Calculated properties

unsupported 5-cation-layer HfO2 (100) slab cleaved from the antipolar Pbca phase, indices based on a 10.0 × 5.2 × 5.0 Å unit cell, bare surfaces
functional: r2SCAN+rVV10
remark: not checked against measurements
average bond length of 2-fold coordinated O at the surface with the higher vacuum level: 1.98 Å
mean atoms-in-molecules (AIM) charge per O atom bonded to 2 cations at the face whose vacuum level lies higher: -1.23 e
average bond length of 4-fold coordinated O at the surface with the higher vacuum level: 2.21 Å
mean atoms-in-molecules (AIM) charge per O atom bonded to 4 cations at the face whose vacuum level lies higher: -1.36 e

RuCl3 + O⁻ channel of DEA to gaseous RuOCl3
functional: CCSD(T)//ωB97X-D3(BJ)
remark: not checked against measurements; some of this molecule's thresholds have a large triples correction
thermochemical threshold Eth(0 K): 2.86 eV

SiH on Si-terminated HfSi(210) (b < c < a setting)
functional: rev-vdW-DF2
total net Bader charge summed over the adsorbate atoms: -0.43 e
Δφ on adsorption at 1.07 nm² per adsorbate: 0.21 eV
ω_max of the adsorbate (harmonic): 1619 cm-1

a-In–Ga–Zn–O with cation ratio In:Ga:Zn = 3:1:1, O atom (bonded to 2 In and 1 Zn; 3.30 Å from the defect) at an O vacancy (charge 0; the missing O was bonded to 3 In; nearest metals In at 1.7 Å, In at 2.0 Å, In at 2.6 Å, Zn at 3.3 Å and In at 3.6 Å)
functional: HSE06 on r2SCAN geometries
remark: such values missed their lab check; a learned potential made the glass
nuclear quadrupole coupling constant C_Q of ¹⁷O: -5.34 MHz

NiAl (nickel monoaluminide) (space group Pm-3m, cubic), freestanding (110) thin film (t = 1.82 nm), 9 atomic layers thick, top surface covered by an ordered nitrogen overlayer at 8.6 atoms nm⁻²
functional: r2SCAN
remark: the adsorbed layer is unstable against desorbing as molecules
adsorption height of N relative to the highest film atom: 0.61 Å
shortest N–Al adsorbate–substrate distance: 1.78 Å
shortest N–Ni adsorbate–substrate distance: 1.79 Å

the gas-phase dissociation SnMeBr3⁻ → SnBr3 + CH3⁻
functional: ωB97M-V//ωB97X-D3(BJ)
remark: not checked against measurements
dissociation energy D_0: 4.68 eV

bare C54-TiSi2(001), N atom (bonded to 3 C, and to Ti of the surface) of intact adsorbed NMe3, coverage 0.64 per nm²
functional: RPBE ΔSCF on r2SCAN+rVV10 geometries
remark: its lab check passed, but had no case like this; the thin slab distorts; the surface is metastable, as it has a lower form
Fermi-referenced N 1s XPS binding energy calibrated to a single measured peak: 400.74 eV

amorphous Si3N4 with 4.3 NH2 and 4.3 NH per nm², C atom (in C4H8O; bonded to 2 H and 2 C; one of 2 alike) of reacted butanal (inserted into a surface Si-N bond), coverage 0.86 per nm²
functional: r2SCAN ΔSCF on r2SCAN+rVV10 geometries
remark: not checked against measurements; one small patch, and a learned potential made the glass; the surface is metastable, as it has a lower form; other products may be lower
core-level C 1s binding-energy shift (relative to C bonded to 2 H and 2 C in gaseous butanal, 1.50 and 1.52 Å from its heavy neighbours): -2.07 eV
initial-state part of the C 1s shift (relative to C bonded to 2 H and 2 C in gaseous butanal, 1.50 and 1.52 Å from its heavy neighbours): -0.93 eV
final-state (screening) part of the C 1s shift (relative to C bonded to 2 H and 2 C in gaseous butanal, 1.50 and 1.52 Å from its heavy neighbours): -1.14 eV

unimolecular decomposition of SnFBr(g) to SnF(g) and Br(g)
functional: r2SCAN-D4//ωB97X-D3(BJ)
remark: not checked against measurements
ΔE_diss(0 K): 3.57 eV

the aqueous conversion of [In(CH2N5)(CH3N5)(OH)(H2O)3]⁺ (octahedral, singlet, ligand bound by 2 ring N, protonated at ring N) to [In(CH3N5)2(OH)2(H2O)]⁺ (trigonal bipyramidal, singlet, ligand bound by 2 ring N, protonated at ring N ×2), balanced by liquid water; ligand, in any protonation state: 5-aminotetrazolate
functional: r2SCAN-D4/SMD//B3LYP-D4 with no outer waters
remark: not checked against measurements
Gibbs energy change under standard-state conditions at 25 °C: 9.3 kJ mol⁻¹

CHCHCH adsorbed on the Hf/N-terminated HfN(100) surface
functional: r2SCAN+rVV10//rev-vdW-DF2
remark: the same calculation in rev-vdW-DF2 missed its lab check; the program warned about an electronic state
formation energy ΔEf with respect to gaseous CH4 and H2: 3.18 eV

formation of one Al adatom and one surface-bound acac ligand from Al(acac) adsorbed on Mo(321), acac: acetylacetonate
functional: RPBE//rev-vdW-DF2
remark: the saddle has no imaginary mode on a rigid slab; DFT didn't follow the whole path
activation energy (Ea) relative to the adsorbed reactant state: 1.23 eV

H-terminated Ge(111) (one H per top-layer Ge atom), surface Ge atom (bonded to 4 Ge; 0.8 Å below the surface's top heavy atom; one of 9 alike)
functional: HSE06 ΔSCF on r2SCAN+rVV10 geometries
remark: a 3p hole stands in for the 3d one
Ge 3d5/2 CEBE (vs. vacuum, calibrated to one measured line): 33.89 eV
XPS chemical shift of Ge 3d5/2 from the substrate component: 0.07 eV

α-cristobalite SiO2 (101) with silanol number αOH = 4.9 nm⁻² (single silanols), N atom (in C8H19MoN2; bonded to C and Mo; accepting an H bond from O; one of 2 alike) of the adsorbed product of the step O-Mo(NtBu)2(NMe2)* → O-MoH(NtBu)2* + MeN=CH2 (earlier: Mo(NtBu)2(NMe2)2 binds at O-H and loses NMe2 as HNMe2), adsorption density 0.61 nm⁻²
functional: PBEsol ΔSCF on r2SCAN+rVV10 geometries
remark: its lab check passed, but had no case like this; the product may have lower forms
N 1s core-level binding energy (CLBE, from the surface's pre-adsorption vacuum level, aligned to one measured peak): 403.11 eV

bare RuAl(110), Cl atom (bonded to Mo) of intact adsorbed MoOCl4, coverage 1.00 per nm²
functional: r2SCAN on r2SCAN+rVV10 geometries
remark: at best metastable, as a reacted form is lower
Cl Bader charge (ground state): -0.51 e

a bilayer of MoSSe (S-Mo-Se from the bottom) on MoSe2 sliding from AbA BcB to AbA CaC stacking, sites lettered from the bottom, anions in capitals, strained to a common lattice
functional: rev-vdW-DF2
remark: not checked against measurements
a: 3.259 Å
change in the potential step ΔV = V(vacuum above) − V(vacuum below): 133.5 mV
switchable out-of-plane polarization P_2D (half the absolute change in dipole per area): 0.591 pC/m

SiHF3* on Si-terminated IrSi(011) (setting with b < a < c)
functional: optB88-vdW//rev-vdW-DF2
remark: the same calculation in rev-vdW-DF2 missed its lab check
Ead (negative = bound): -0.31 eV
formation energy relative to HF(g), SiH4(g) and H2(g): -4.37 eV

amorphous InGaZnO4 (cooled at 3 K/ps), H atom (of a hydroxyl; nearest O at 0.963 and 2.81 Å; its O has Ga at 1.98 Å (which has 5 O), Ga at 2.04 Å (5 O), Zn at 2.40 Å (5 O)) at interstitial H (charge -1; as a hydroxyl; nearest metals Ga at 2.6 Å, Ga at 2.6 Å, Zn at 3.1 Å, Zn at 3.1 Å and Zn at 3.2 Å)
functional: r2SCAN
remark: such values missed their lab check, which had only other elements; a learned potential made the glass; metals trap two of the electrons, and in HSE06 such forms are almost never as stable as charge +1; includes a lasting rearrangement of the glass
²H C_Q: 0.312 MHz
ηQ: 0.04

electron-induced dipolar dissociation of gaseous SiF3 into F⁻ and SiF2⁺
functional: ωB97M-V//ωB97X-D3(BJ)
remark: not checked against measurements
thermochemical threshold Eth(0 K): 11.73 eV

hydroxylated MgO(111), with 13.1 bridging OH per nm², band of the umbrella of CH3 bonded to Si (3 modes per cell) at the reacting site after the step O-H* + SiMe3(NMe2) → O-SiMe3* + HNMe2, computational cell 0.9 nm² in area
functional: PBEsol
remark: not checked against measurements; the product may have lower forms
IR intensity per cell with the field normal to the surface: 31 km/mol

Co(CH3NC(CH2)NCH3)(Me-amd) adsorbed on Si-terminated CoSi2(111), Me-amd: N,N'-dimethylacetamidinate
functional: rev-vdW-DF2
max. C-N bond length (adsorbate): 1.49 Å

monoclinic (P21/c) ZrO2 with Gd on 12.5% of the cation sites and Ta on 12.5% of the cation sites, stress-free, one quasi-random Zr24Gd4Ta4O64 cell
functional: HSE06
remark: not checked against measurements; 4f levels left out
calculated E_gap (counting any defect levels): 5.00 eV

hydrolysis of the Si–C bond of SiF3-CH3 (a low-k organosilicate cluster model) in aqueous solution, no further explicit waters, etchant at 1 mol/L, direct path with no adduct
functional: r2SCAN-D4/SMD//B3LYP-D4
remark: this method missed its lab check; the change with temperature is unreliable
common logarithm of the transition-state theory (TST) rate per bond per second in pure water at 80 °C: -14.4
common logarithm of the transition-state theory (TST) rate per bond per second in pure water at 160 °C: -10.3

SiH3I on Ni-terminated δ-Ni2Si(100), axes b < a < c
functional: RPBE//rev-vdW-DF2
remark: the same calculation in rev-vdW-DF2 missed its lab check
Ead (negative = bound): -1.38 eV
formation energy relative to SiH4(g), HI(g) and H2(g): -2.00 eV

wurtzite AlN co-doped with Ca (8.33% of cation sites) and Sn (8.33% of cation sites), zero external stress, random alloy modelled by one Al40Ca4Sn4N48 SQS
functional: HSE06
remark: the same calculation in r2SCAN+rVV10 missed its lab check
ε∞ perpendicular to c: 4.42
electronic dielectric constant along [0001]: 4.60

hydroxylated α-Al2O3(0001) slab bearing 15.3 bridging OH per square nanometer of surface, band of the rock of CH3 bonded to C (the lower in wavenumber of 2 such; 2 modes per cell) at the reacting site after the step O-H* + Hf(MeCp)2Me(OMe) → O-Hf(MeCp)2(OMe)* + CH4, computational cell 1.4 nm² in area
functional: rev-vdW-DF2
remark: such values missed their lab check in r2SCAN+rVV10; the product may have lower forms
intensity-weighted mean harmonic frequency: 965 cm-1

polar orthorhombic (Pca21) ZrO2 with Al on 3.12% of the cation sites, Sc on 3.12% of the cation sites and compensating vacancies on 1.56% of the O sites, stress-free, one quasi-random Zr30AlScO63 cell, uniform polarization reversal with oxygen crossing the cation planes, through Pbcm
functional: PBEsol
remark: the same calculation in r2SCAN+rVV10 missed its lab check; real films switch at far lower fields
Ec,int from the path's maximum slope, forward direction: 13.8 MV/cm
backward intrinsic coercive field (maximum-slope estimate from the switching path): 14.0 MV/cm

the aqueous cleavage of the Si-N bond of Si(NH2)F2-N(SiH3)2 (a cluster model of silicon nitride) by HF2⁻, 3 further explicit waters, etchant at 1 mol/L, associative path
functional: ωB97M-V/SMD//B3LYP-D4
remark: this method missed its lab check; probably overstates the barrier, as another protonated group would leave first; ωB97M-V's Si-N barriers are far below those from measured etch rates
gas-phase electronic component of the free-energy barrier at 25 °C: 59.0 kJ mol⁻¹
contribution of implicit solvation to the free energy of activation at 25 °C: 19.1 kJ mol⁻¹
ZPE contribution to ΔG‡ at 25 °C: -4.9 kJ mol⁻¹
thermal contribution to the activation enthalpy (excluding zero-point energy) at 25 °C: -0.5 kJ mol⁻¹
entropic barrier −TΔS‡ at 25 °C: -0.9 kJ mol⁻¹

amorphous In2O3, O atom (neighbours In at 2.14 Å (which has 5 O), In at 2.16 Å (5 O), In at 2.18 Å (6 O), In at 2.24 Å (5 O)), defect-free, quenched sample 1, 1 eV broadening, energy scale calibrated to ZnO's measured peak
functional: r2SCAN with half a core hole
remark: not checked against measurements; a learned potential made the glass
O K-edge absorption cross section at the 1st of 4 peaks: 1.08 Mb
O K-edge XAS peak cross-section (peak 2 of 4): 1.03 Mb
σ_abs at the 3rd of 4 O K-edge peaks: 0.43 Mb
σ_peak (O K-edge, peak 4 of 4): 0.37 Mb

amorphous In-Ga oxide (In:Ga = 1:1), Ga atom (bonded to 4 O; to 5 O without the defect; 2.36 Å from the defect) at an O vacancy holding one H (charge +1; as H on metal; the missing O was bonded to 2 In and 2 Ga; nearest metals In at 2.2 Å, Ga at 2.4 Å, Ga at 2.4 Å, In at 2.8 Å and Ga at 3.4 Å)
functional: r2SCAN
remark: such values missed their lab check; a learned potential made the glass
gallium-71 quadrupolar coupling C_Q: -17.6 MHz
ηQ: 0.85

m-ZrO2 (-111) slab in vacuum (P21/c, 6 cation layers), bare, doped with 1 Si for Zr per 44 Å² cell, dopants in the second cation layer
functional: r2SCAN+rVV10
remark: not checked against measurements; the k-mesh can miss a band edge
ionization potential (IP) at the face nearest the dopants: 6.70 eV
ionisation energy of the far face: 6.84 eV
surface electron affinity on the side of the slab closer to the dopants: 2.79 eV
surface electron affinity on the side of the slab furthest from the dopant atoms: 2.93 eV
calculated E_gap (counting any surface states): 3.91 eV

gaseous SiHBrI2⁻, doublet, anion of: bromodiiodosilane
functional: ωB97X-D3(BJ)
r(Si-H): 1.487 Å
r(Si-Br): 2.284 Å
center–ligand internuclear distance R(Si–I): 2.650 Å
Br-Si-H bond angle: 101 °
Br-Si-I bond angle: 102 °
H-Si-I bond angle: 96 °